First-principles data

zinc-blende BP (F-43m), Al on B's site, neutral / HSE06 / distance from Al to P (the 4 nearest P): 2.20 Å / stretching force constant between Al and P (the 4 nearest P): 14.8 eV/Å²